compound & symmetry & system & theory & result \\
\hline
Pt$_{2}$Si & I4/mmm, no. 139 & substitutional Sb on the Pt site (Sb$_\text{Pt}$), 6.25% Sb doping & r2SCAN+SOC & electronic DOS in a window of about ±0.4 eV centered on the Fermi energy 0.362 states/eV per atom \\
Fe$_{7}$Ir (1 0 0) surface & I4/mmm, no. 139 & film thickness 4.0 Å & r2SCAN+rVV10 & workfunction 4.81 eV \\